DFT results

SevenNet-0 (machine-learned potential) run on IrMn2N (P-6m2) finished: shear modulus (VRH average) = 33.11 GPa, VRH Young's modulus = 95.83 GPa, C11 = 362.9 GPa, C12 = 285.9 GPa, C13 = 262.0 GPa, C33 = 379.9 GPa